Relaxed structures from a DFT study of these cases:
- W on Ga's site with added H near the interface of amorphous Al2O3 on β-Ga2O3(-201)
- W on Ga's site near the interface of amorphous Al2O3 on β-Ga2O3(-201)

They can include metastable forms and reference structures, such as a clean host or a free molecule. Learned potentials proposed many of the starting structures, and made any amorphous part.

A periodic cell (Al48Ga59HO162W, charge +3, net moment 1 μB), relaxed in r2SCAN:
271
Lattice="10.5862 0 0 0.3246 10.5813 0 0 0 25.3893" pbc="T T T"
Al 0.473 9.946 0.003
Ga 5.989 8.671 0.111
Ga 3.695 6.662 0.177
Ga 9.903 2.279 0.308
Ga 7.859 0.137 0.398
Ga 1.689 4.274 0.354
O 3.373 4.865 0.835
O 5.453 6.939 0.814
O 1.001 2.723 1.097
O 6.227 4.004 1.145
O 0.391 5.527 1.081
O 7.595 9.098 1.079
O 4.785 9.91 1.12
O 9.619 0.486 1.19
O 3.906 1.897 1.2
O 8.386 6.138 1.163
O 6.684 1.393 1.299
O 2.627 7.673 1.284
O 10.492 8.502 1.314
O 1.869 10.433 1.308
O 8.852 3.378 1.43
Ga 4.375 3.746 2.003
Ga 6.473 5.878 2.012
Ga 2.108 1.593 2.136
Ga 3.236 9.25 2.123
Ga 1.037 7.189 2.199
Ga 8.7 8.024 2.168
Ga 5.126 0.742 2.338
Ga 7.315 2.871 2.441
Ga 9.392 4.947 2.448
Ga 10.858 10.12 2.611
O 3.35 0.378 3.239
O 2.832 3.153 3.185
O 4.956 5.264 3.162
O 7.141 7.352 3.185
O 5.524 2.5 3.286
O 7.67 4.629 3.342
O 9.901 6.709 3.255
O 2.077 6.053 3.429
O 1.498 8.838 3.398
O 0.697 1.068 3.537
O 4.289 8.191 3.461
O 9.282 9.44 3.475
O 8.34 1.769 3.645
O 10.512 3.934 3.598
O 6.413 10.299 3.625
Ga 1.669 4.351 3.871
Ga 3.803 6.485 3.935
Ga 6.004 8.531 4.009
Ga 7.811 0.088 4.147
Ga 10.036 2.249 4.15
Ga 3.045 0.491 5.003
Ga 5.41 2.747 5.059
Ga 9.743 6.887 5.102
Ga 7.556 4.793 5.167
Ga 1.349 8.947 5.219
O 9.258 5.208 5.721
O 0.845 7.268 5.728
O 4.739 1.09 5.798
O 7.053 3.109 5.751
O 1.594 4.422 5.84
O 3.03 9.458 5.754
O 6.415 5.976 5.947
O 3.653 6.592 5.89
O 5.871 8.727 5.923
O 7.668 0.247 6.009
O 2.052 1.698 6.02
O 9.883 2.408 6.027
O 4.251 3.831 6.001
O 8.609 8.047 5.959
O 10.772 10.157 5.993
H 4.405 1.422 6.667
Ga 4.114 8.378 6.92
Ga 8.066 2.004 6.997
W 2.611 3.313 6.962
Ga 10.131 4.155 7.031
Ga 4.905 5.461 6.998
Ga 1.902 6.352 6.982
Ga 7.089 7.464 6.991
Ga 9.245 9.544 7.016
Ga 6.356 10.361 7.027
Ga 0.404 1.078 7.057
O 6.479 1.433 7.948
O 0.372 5.625 7.942
O 4.718 9.941 7.929
O 9.281 0.765 8.022
O 0.925 2.885 8.008
O 8.671 3.534 8.042
O 3.114 5.014 7.996
O 5.291 7.149 7.991
O 2.559 7.817 7.975
O 7.499 9.187 8.04
O 3.738 2.165 8.123
O 1.553 0.058 8.212
O 5.886 4.306 8.21
O 8.128 6.373 8.202
O 10.312 8.472 8.204
Ga 3.235 0.435 8.842
Ga 9.805 6.816 8.829
Ga 1.383 8.963 8.822
Ga 5.459 2.641 8.861
Ga 7.555 4.762 8.861
Ga 9.17 0.927 9.906
Ga 0.77 3.06 9.945
Ga 2.971 5.174 9.942
Ga 5.16 7.282 9.884
Ga 7.355 9.36 9.934
O 2.518 3.445 10.326
O 0.309 1.349 10.371
O 4.682 5.59 10.407
O 6.871 7.664 10.409
O 9.062 9.802 10.401
O 5.843 0.013 10.59
O 3.121 0.666 10.639
O 7.994 2.142 10.605
O 10.18 4.28 10.595
O 1.795 6.381 10.626
O 3.983 8.49 10.587
O 5.268 2.774 10.666
O 7.446 4.901 10.697
O 9.664 7 10.665
O 1.253 9.115 10.652
Ga 1.332 0.296 11.669
Ga 6.469 1.539 11.69
Ga 3.522 2.427 11.7
Ga 8.643 3.676 11.688
Ga 0.235 5.799 11.72
Ga 7.874 6.644 11.748
Ga 2.443 7.901 11.686
Ga 10.078 8.75 11.698
Ga 4.639 10.003 11.67
Ga 5.688 4.556 11.753
O 1.954 1.849 12.607
O 4.096 3.992 12.638
O 10.69 10.308 12.629
O 4.721 1.182 12.72
O 6.91 3.301 12.742
O 6.304 6.09 12.71
O 8.514 8.193 12.657
O 2.873 9.633 12.672
O 7.528 0.438 12.809
O 9.719 2.577 12.789
O 1.309 4.677 12.795
O 9.107 5.423 12.77
O 0.682 7.547 12.787
O 5.695 8.906 12.808
O 3.465 6.851 12.911
Ga 9.208 0.917 13.377
Ga 0.802 3.028 13.416
Ga 7.363 9.361 13.449
Ga 2.946 5.177 13.479
Ga 5.144 7.292 13.497
Al 4.664 1.21 14.548
Al 2.787 9.745 14.46
Al 6.88 3.388 14.563
Al 9.127 5.507 14.616
Al 0.558 7.652 14.629
O 4.454 10.145 14.924
O 6.297 1.758 14.981
O 8.548 3.876 15.049
O 1.29 0.275 15.126
O 0.188 5.972 15.093
O 9.076 0.995 15.193
O 0.73 2.943 15.225
O 5.654 4.545 15.199
O 2.166 8.242 15.16
O 3.514 2.322 15.341
O 2.87 5.062 15.269
O 7.995 6.692 15.301
O 5.315 7.384 15.323
O 7.256 9.501 15.267
O 9.973 8.769 15.393
Al 6.423 6.085 15.935
Al 1.846 1.733 16.019
Al 7.29 0.694 16.137
Al 4.057 3.903 16.103
Al 9.627 2.748 16.225
Al 5.55 9.063 16.184
Al 10.486 10.365 16.186
Al 8.45 8.304 16.438
Al 1.347 5.158 16.457
O 5.628 0.149 17.048
O 7.955 2.284 17.04
Al 2.338 8.316 16.983
O 0.103 1.391 17.12
O 10.459 4.189 17.182
O 8.712 10.216 17.243
O 1.486 6.789 17.329
O 6.737 8.083 17.337
O 3.945 9.064 17.261
O 2.64 4.17 17.425
O 6.935 5.243 17.387
O 1.035 9.474 17.44
O 2.601 1.051 17.544
O 5.089 3.515 17.655
O 9.3 7.191 17.694
Al 4.086 0.156 17.923
Al 6.967 3.405 18.095
Al 1.075 0.439 18.283
Al 8.213 5.931 18.362
Al 3.808 4.112 18.718
Al 0.314 7.41 18.68
Al 7.782 0.52 18.839
Al 10.206 4.092 18.917
O 8.455 4.243 18.993
Al 6.62 8.255 19.116
O 6.622 1.901 19.158
O 10.694 5.738 19.543
O 2.103 7.9 19.603
O 4.366 0.437 19.671
O 4.176 5.558 19.655
O 7.479 6.792 19.717
O 4.921 8.328 19.72
O 7.534 9.617 19.719
O 0.458 2.854 19.844
O 1.163 0.161 19.949
O 9.134 0.67 19.905
O 10.3 8.572 19.918
O 3.494 2.93 19.993
Al 3.602 7.167 20.11
Al 5.213 2.054 20.268
Al 1.94 3.052 20.793
Al 1.234 9.094 20.831
Al 4.407 9.702 20.79
Al 10.532 1.262 20.889
Al 9.059 9.583 20.857
O 5.824 3.715 20.952
Al 5.039 5.295 21.319
Al 0.337 5.814 21.285
Al 7.993 6.478 21.384
O 1.67 4.645 21.646
O 9.258 5.233 21.841
O 4.08 6.847 21.804
O 2.907 9.41 21.76
O 1.575 1.809 21.932
O 8.65 8.016 21.914
O 10.605 10.226 21.928
O 5.412 1.471 21.974
O 0.92 7.309 21.994
O 6.414 6.232 22.073
O 5.518 9.311 22.107
O 9.506 2.199 22.242
O 8.148 10.513 22.343
Al 6.159 0.057 22.737
Al 5.629 3.142 22.728
O 4.311 4.408 22.761
Al 5.485 7.623 22.813
Al 8.917 3.736 22.877
Al 2.664 4.754 23.127
Al 9.272 0.635 23.191
O 7.218 3.714 23.47
Al 3.111 9.388 23.537
Al 1.748 1.706 23.642
Al 8.627 8.305 23.647
Al 0.979 7.36 23.72
O 6.924 7.959 23.999
O 3.059 0.515 24.088
O 2.084 3.39 24.122
O 2.168 6.088 24.232
O 9.866 7.053 24.241
O 4.265 8.122 24.202
O 1.537 8.936 24.27
O 0.252 1.031 24.365
O 5.294 2.437 24.394
O 9.769 4.132 24.425
O 9.413 9.733 24.424
O 6.203 10.5 24.508
O 8.266 1.686 24.696
Al 4.497 0.995 25.075
Al 6.848 2.904 25.091
Al 9.577 5.668 25.278

A periodic cell (Al48Ga59HO162W, charge +1, net moment 1 μB), relaxed in r2SCAN:
271
Lattice="10.5862 0 0 0.3246 10.5813 0 0 0 25.3893" pbc="T T T"
Al 0.463 9.942 0.015
Ga 5.978 8.683 0.113
Ga 3.685 6.664 0.199
Ga 9.886 2.267 0.329
Ga 7.837 0.145 0.407
Ga 1.69 4.252 0.405
O 3.376 4.863 0.823
O 5.45 6.948 0.787
O 7.609 9.081 1.035
O 0.989 2.694 1.087
O 6.215 4.023 1.147
O 0.397 5.524 1.072
O 4.769 9.947 1.098
O 9.599 0.478 1.177
O 3.887 1.91 1.223
O 8.389 6.137 1.159
O 6.661 1.431 1.263
O 2.617 7.695 1.276
O 10.49 8.498 1.306
O 1.853 10.434 1.308
O 8.828 3.386 1.414
Ga 6.463 5.889 2.007
Ga 4.357 3.762 2.055
Ga 3.224 9.273 2.143
Ga 2.085 1.601 2.196
Ga 1.041 7.195 2.222
Ga 8.696 8.03 2.176
Ga 5.089 0.784 2.39
Ga 7.284 2.896 2.463
Ga 9.385 4.95 2.463
Ga 10.849 10.121 2.618
O 4.947 5.311 3.124
O 2.793 3.187 3.172
O 7.134 7.355 3.158
O 3.321 0.383 3.271
O 5.511 2.533 3.306
O 9.901 6.714 3.255
O 7.672 4.637 3.353
O 2.083 6.052 3.418
O 4.291 8.197 3.428
O 1.492 8.838 3.402
O 0.644 1.083 3.495
O 9.274 9.445 3.459
O 6.472 10.246 3.487
O 8.325 1.771 3.61
O 10.519 3.935 3.576
Ga 1.667 4.369 3.977
Ga 3.8 6.5 3.954
Ga 6 8.533 4.004
Ga 7.803 0.098 4.146
Ga 10.012 2.264 4.146
Ga 3.198 0.482 5.106
Ga 5.387 2.684 5.144
Ga 9.757 6.88 5.117
Ga 7.567 4.781 5.193
Ga 1.367 8.951 5.233
O 4.941 0.924 5.602
O 9.279 5.201 5.725
O 0.856 7.266 5.732
O 7.066 3.101 5.752
O 3.047 9.435 5.76
O 4.311 4.026 5.865
O 1.569 4.444 5.87
O 6.451 6 5.947
O 3.665 6.647 5.878
O 8.617 8.051 5.946
O 5.869 8.718 5.899
O 7.691 0.257 5.994
O 1.961 1.611 5.997
O 9.858 2.392 6.005
O 10.767 10.136 5.993
H 3.836 2.161 6.407
W 2.737 3.186 6.931
Ga 1.921 6.273 6.948
Ga 4.104 8.364 6.932
Ga 6.264 10.472 6.937
Ga 0.41 1.065 7.043
Ga 8.085 2.024 6.997
Ga 10.241 4.13 6.995
Ga 4.926 5.464 6.97
Ga 7.083 7.504 6.974
Ga 9.22 9.56 7
O 4.711 9.922 7.946
O 9.291 0.766 8.022
O 6.517 1.444 7.971
O 0.925 2.861 7.985
O 8.724 3.553 8.028
O 3.142 4.992 7.965
O 0.383 5.628 7.973
O 5.294 7.145 7.989
O 2.547 7.771 7.98
O 7.461 9.229 7.995
O 1.548 0.042 8.238
O 5.902 4.307 8.217
O 8.113 6.406 8.211
O 10.285 8.492 8.216
O 3.691 2.212 8.421
Ga 3.242 0.445 8.839
Ga 7.582 4.76 8.825
Ga 9.806 6.817 8.802
Ga 1.384 8.939 8.8
Ga 5.456 2.634 8.855
Ga 9.183 0.914 9.892
Ga 0.78 3.045 9.879
Ga 2.975 5.158 9.875
Ga 5.167 7.264 9.869
Ga 7.34 9.371 9.869
O 0.307 1.352 10.399
O 2.47 3.489 10.428
O 4.672 5.584 10.419
O 6.867 7.684 10.415
O 9.039 9.802 10.41
O 5.846 0.007 10.602
O 8.014 2.124 10.623
O 10.197 4.252 10.607
O 1.815 6.357 10.636
O 3.996 8.463 10.606
O 1.25 9.093 10.647
O 3.111 0.634 10.667
O 5.295 2.783 10.69
O 7.463 4.898 10.681
O 9.67 6.987 10.658
Ga 1.344 0.282 11.656
Ga 6.476 1.532 11.679
Ga 3.522 2.421 11.689
Ga 8.657 3.665 11.671
Ga 5.693 4.537 11.73
Ga 0.252 5.772 11.692
Ga 7.886 6.634 11.717
Ga 2.448 7.88 11.673
Ga 10.081 8.736 11.673
Ga 4.641 9.989 11.66
O 1.973 1.82 12.645
O 10.695 10.291 12.63
O 4.728 1.173 12.726
O 6.929 3.3 12.747
O 4.118 3.969 12.671
O 6.315 6.077 12.701
O 8.526 8.174 12.663
O 2.871 9.608 12.681
O 7.523 0.439 12.831
O 9.715 2.578 12.816
O 1.294 4.684 12.841
O 9.114 5.415 12.769
O 0.684 7.535 12.784
O 5.689 8.906 12.828
O 3.463 6.845 12.931
Ga 9.214 0.907 13.364
Ga 0.811 3.014 13.405
Ga 7.37 9.348 13.43
Ga 2.955 5.161 13.469
Ga 5.153 7.275 13.48
Al 4.665 1.21 14.537
Al 2.788 9.734 14.454
Al 6.884 3.384 14.551
Al 9.133 5.499 14.602
Al 0.56 7.644 14.609
O 4.45 10.148 14.938
O 6.296 1.759 14.996
O 1.291 0.257 15.141
O 8.547 3.875 15.069
O 0.185 5.973 15.109
O 9.08 0.987 15.191
O 0.733 2.929 15.226
O 5.661 4.537 15.208
O 2.163 8.235 15.164
O 2.875 5.056 15.27
O 8.004 6.683 15.308
O 5.324 7.376 15.318
O 7.26 9.493 15.261
O 3.52 2.314 15.354
O 9.98 8.76 15.394
Al 6.429 6.077 15.93
Al 1.85 1.723 16.016
Al 7.3 0.681 16.124
Al 4.059 3.9 16.102
Al 9.635 2.74 16.221
Al 5.556 9.056 16.173
Al 10.494 10.358 16.179
Al 8.455 8.297 16.43
Al 1.352 5.156 16.451
Al 2.337 8.309 16.976
O 5.636 0.135 17.056
O 0.105 1.381 17.124
O 7.965 2.266 17.059
O 10.468 4.181 17.187
O 8.718 10.205 17.238
O 1.496 6.782 17.342
O 6.742 8.079 17.337
O 3.946 9.052 17.26
O 2.642 4.168 17.429
O 6.931 5.245 17.393
O 1.035 9.462 17.449
O 2.602 1.04 17.547
O 5.09 3.513 17.662
O 9.305 7.19 17.699
Al 4.088 0.145 17.92
Al 6.97 3.402 18.095
Al 1.074 0.431 18.287
Al 8.211 5.936 18.365
Al 3.807 4.111 18.722
Al 0.32 7.416 18.686
Al 7.788 0.53 18.825
Al 10.21 4.097 18.921
O 8.458 4.247 18.991
Al 6.622 8.263 19.113
O 6.62 1.906 19.165
O 10.696 5.742 19.552
O 2.101 7.902 19.614
O 4.364 0.438 19.668
O 4.173 5.557 19.656
O 7.479 6.799 19.72
O 4.92 8.333 19.713
O 7.539 9.625 19.709
O 9.14 0.681 19.892
O 0.461 2.863 19.853
O 10.296 8.578 19.92
O 1.165 0.165 19.954
O 3.487 2.932 19.999
Al 3.603 7.169 20.111
Al 5.211 2.058 20.275
Al 1.938 3.06 20.812
Al 1.229 9.097 20.844
Al 4.407 9.706 20.793
Al 10.528 1.268 20.898
Al 9.054 9.596 20.863
O 5.816 3.714 20.962
Al 5.032 5.294 21.33
Al 0.327 5.817 21.299
Al 7.987 6.488 21.392
O 1.665 4.653 21.66
O 9.244 5.235 21.84
O 4.082 6.853 21.8
O 2.909 9.417 21.765
O 1.572 1.815 21.948
O 8.645 8.026 21.922
O 10.6 10.234 21.922
O 5.397 1.47 21.975
O 0.908 7.318 21.997
O 6.407 6.234 22.074
O 5.533 9.311 22.09
O 9.498 2.206 22.236
O 8.143 10.539 22.322
Al 6.157 0.062 22.741
Al 5.612 3.134 22.751
O 4.296 4.406 22.763
Al 5.481 7.633 22.82
Al 8.897 3.733 22.89
Al 9.262 0.642 23.205
Al 2.653 4.757 23.154
O 7.199 3.704 23.484
Al 3.103 9.4 23.55
Al 1.742 1.712 23.666
Al 0.976 7.366 23.728
Al 8.624 8.293 23.666
O 6.917 7.959 23.99
O 3.055 0.522 24.096
O 2.068 3.4 24.139
O 2.182 6.115 24.219
O 9.864 7.042 24.238
O 4.263 8.143 24.189
O 1.526 8.946 24.262
O 0.242 1.028 24.359
O 5.275 2.42 24.402
O 9.759 4.138 24.414
O 9.412 9.729 24.405
O 6.202 10.497 24.501
O 8.262 1.675 24.678
Al 4.491 0.974 25.124
Al 6.826 2.884 25.128
Al 9.581 5.658 25.288

A periodic cell (Al48Ga59HO162W, net moment 2 μB), relaxed in r2SCAN:
271
Lattice="10.5862 0 0 0.3246 10.5813 0 0 0 25.3893" pbc="T T T"
Al 0.46 9.935 0.017
Ga 5.971 8.681 0.113
Ga 3.681 6.656 0.21
Ga 9.876 2.254 0.34
Ga 7.824 0.143 0.409
Ga 1.689 4.236 0.429
O 3.378 4.853 0.812
O 5.451 6.943 0.768
O 7.615 9.065 1.012
O 0.983 2.673 1.075
O 6.21 4.021 1.148
O 0.401 5.515 1.069
O 4.764 9.95 1.086
O 9.587 0.466 1.168
O 3.88 1.908 1.225
O 8.389 6.129 1.157
O 6.653 1.437 1.255
O 2.61 7.693 1.271
O 10.487 8.488 1.302
O 1.846 10.424 1.298
O 8.812 3.382 1.406
Ga 6.459 5.886 2.003
Ga 4.347 3.761 2.074
Ga 2.076 1.594 2.21
Ga 1.043 7.187 2.236
Ga 8.692 8.025 2.179
Ga 3.219 9.272 2.151
Ga 5.071 0.792 2.413
Ga 7.268 2.896 2.479
Ga 9.378 4.942 2.473
Ga 10.84 10.107 2.615
O 4.943 5.324 3.097
O 7.129 7.353 3.146
O 2.767 3.199 3.152
O 3.31 0.375 3.27
O 5.493 2.534 3.317
O 9.898 6.709 3.255
O 7.667 4.632 3.357
O 2.086 6.04 3.42
O 4.293 8.186 3.41
O 1.489 8.831 3.398
O 6.491 10.223 3.434
O 0.619 1.075 3.463
O 9.264 9.442 3.452
O 8.323 1.769 3.603
O 10.522 3.925 3.564
Ga 1.664 4.365 4.028
Ga 3.8 6.49 3.968
Ga 5.995 8.532 4.001
Ga 7.793 0.099 4.145
Ga 10.014 2.259 4.15
Ga 3.201 0.501 5.128
Ga 9.751 6.877 5.123
Ga 5.319 2.686 5.183
Ga 7.552 4.764 5.203
Ga 1.374 8.956 5.235
O 4.988 0.861 5.523
O 4.275 4.128 5.722
O 9.263 5.2 5.724
O 0.844 7.281 5.736
O 3.057 9.431 5.745
O 7.031 3.089 5.754
O 1.95 1.623 5.901
O 1.506 4.503 5.896
O 6.452 6.005 5.942
O 3.664 6.685 5.873
O 8.618 8.056 5.948
O 5.878 8.713 5.889
O 7.698 0.257 5.99
O 9.85 2.394 6
O 10.772 10.143 5.985
H 3.969 2.177 6.516
W 2.793 3.217 6.944
Ga 4.905 5.465 6.94
Ga 1.907 6.265 6.945
Ga 4.094 8.367 6.929
Ga 6.258 10.477 6.923
Ga 0.462 1.091 7
Ga 8.083 2.03 6.995
Ga 10.275 4.133 6.978
Ga 7.078 7.509 6.966
Ga 9.228 9.576 6.993
O 4.71 9.917 7.942
O 9.302 0.775 8.011
O 6.505 1.449 7.967
O 0.936 2.871 7.988
O 8.725 3.564 8.014
O 3.152 5.055 7.979
O 0.366 5.64 7.994
O 5.295 7.15 7.984
O 2.532 7.782 7.976
O 7.46 9.238 7.991
O 1.541 0.048 8.236
O 5.883 4.306 8.2
O 8.092 6.415 8.22
O 10.267 8.506 8.227
O 3.659 2.196 8.538
Ga 3.236 0.442 8.837
Ga 5.416 2.634 8.841
Ga 7.568 4.755 8.804
Ga 9.789 6.825 8.798
Ga 1.372 8.947 8.79
Ga 9.2 0.914 9.872
Ga 0.794 3.044 9.862
Ga 2.986 5.167 9.867
Ga 5.175 7.261 9.856
Ga 7.345 9.375 9.857
O 0.312 1.358 10.416
O 4.681 5.59 10.436
O 6.867 7.693 10.425
O 9.039 9.811 10.419
O 2.458 3.519 10.473
O 5.852 0.002 10.609
O 8.031 2.115 10.628
O 10.209 4.244 10.618
O 4.005 8.453 10.615
O 1.25 9.092 10.647
O 3.106 0.611 10.685
O 5.312 2.789 10.698
O 7.468 4.895 10.672
O 1.823 6.356 10.652
O 9.669 6.987 10.662
Ga 1.352 0.28 11.655
Ga 6.484 1.53 11.667
Ga 3.528 2.419 11.679
Ga 8.665 3.661 11.658
Ga 5.702 4.531 11.725
Ga 0.26 5.766 11.684
Ga 7.893 6.633 11.708
Ga 2.453 7.879 11.671
Ga 10.086 8.736 11.669
Ga 4.644 9.984 11.656
O 10.702 10.287 12.64
O 4.735 1.172 12.727
O 1.985 1.814 12.661
O 6.941 3.301 12.749
O 4.131 3.961 12.686
O 6.327 6.072 12.708
O 8.531 8.173 12.668
O 2.871 9.596 12.69
O 7.522 0.445 12.841
O 9.715 2.584 12.83
O 9.117 5.415 12.771
O 0.685 7.535 12.788
O 5.688 8.909 12.84
O 1.29 4.692 12.865
O 3.465 6.845 12.944
Ga 9.218 0.908 13.357
Ga 0.819 3.012 13.4
Ga 7.373 9.348 13.423
Ga 2.963 5.155 13.464
Ga 5.16 7.269 13.473
Al 4.668 1.211 14.53
Al 6.889 3.383 14.545
Al 2.791 9.729 14.455
Al 9.137 5.497 14.597
Al 0.562 7.642 14.604
O 4.451 10.151 14.947
O 6.297 1.761 15.004
O 8.547 3.877 15.08
O 0.185 5.975 15.119
O 1.294 0.25 15.15
O 9.084 0.987 15.191
O 0.737 2.925 15.227
O 5.667 4.534 15.212
O 2.164 8.232 15.169
O 2.88 5.055 15.272
O 8.01 6.68 15.314
O 5.33 7.374 15.317
O 7.264 9.492 15.26
O 3.524 2.312 15.36
O 9.985 8.758 15.397
Al 6.433 6.074 15.927
Al 1.855 1.721 16.015
Al 7.306 0.677 16.119
Al 4.062 3.9 16.101
Al 9.64 2.737 16.219
Al 5.561 9.055 16.169
Al 10.499 10.357 16.176
Al 1.355 5.155 16.449
Al 8.459 8.295 16.428
Al 2.339 8.307 16.977
O 5.642 0.13 17.062
O 0.107 1.379 17.127
O 7.971 2.258 17.068
O 10.473 4.178 17.19
O 8.722 10.202 17.236
O 1.501 6.779 17.349
O 6.746 8.078 17.338
O 3.948 9.049 17.262
O 2.643 4.166 17.431
O 6.93 5.246 17.397
O 2.604 1.037 17.549
O 1.036 9.459 17.454
O 5.092 3.512 17.665
O 9.308 7.189 17.702
Al 4.091 0.142 17.919
Al 6.971 3.401 18.095
Al 1.075 0.429 18.288
Al 8.211 5.938 18.365
Al 3.807 4.109 18.724
Al 0.323 7.416 18.689
Al 7.792 0.535 18.819
Al 10.213 4.098 18.922
O 8.46 4.249 18.991
Al 6.625 8.266 19.113
O 6.621 1.907 19.168
O 10.699 5.742 19.556
O 2.102 7.903 19.618
O 4.365 0.438 19.667
O 4.172 5.556 19.656
O 7.481 6.802 19.721
O 4.921 8.334 19.71
O 7.543 9.629 19.705
O 9.145 0.684 19.885
O 0.464 2.866 19.857
O 10.297 8.58 19.921
O 1.168 0.167 19.956
O 3.486 2.932 20.002
Al 3.605 7.17 20.111
Al 5.212 2.059 20.278
Al 1.938 3.061 20.82
Al 1.228 9.098 20.848
Al 4.409 9.707 20.794
Al 10.527 1.269 20.901
Al 9.054 9.6 20.865
O 5.814 3.714 20.965
Al 5.029 5.292 21.335
Al 0.325 5.815 21.304
Al 7.986 6.491 21.395
O 1.664 4.653 21.666
O 9.24 5.234 21.837
O 4.084 6.854 21.797
O 2.911 9.419 21.766
O 8.644 8.028 21.924
O 10.599 10.235 21.918
O 5.394 1.469 21.975
O 1.571 1.816 21.953
O 0.904 7.319 21.997
O 6.406 6.233 22.072
O 5.542 9.311 22.081
O 9.496 2.206 22.232
O 8.142 10.549 22.31
Al 6.16 0.063 22.741
Al 5.609 3.13 22.761
O 4.291 4.403 22.763
Al 5.48 7.636 22.822
Al 8.892 3.731 22.895
Al 9.259 0.642 23.21
Al 2.65 4.754 23.166
O 7.194 3.7 23.488
Al 3.101 9.403 23.555
Al 1.739 1.712 23.676
Al 0.977 7.364 23.731
Al 8.624 8.283 23.675
O 6.914 7.956 23.984
O 3.056 0.524 24.096
O 2.063 3.399 24.145
O 2.189 6.124 24.212
O 9.864 7.033 24.237
O 4.264 8.15 24.181
O 1.523 8.946 24.256
O 0.237 1.022 24.354
O 5.273 2.413 24.405
O 9.757 4.138 24.407
O 9.413 9.722 24.393
O 6.206 10.495 24.497
O 8.26 1.667 24.67
Al 4.491 0.965 25.14
Al 6.821 2.877 25.144
Al 9.585 5.65 25.295
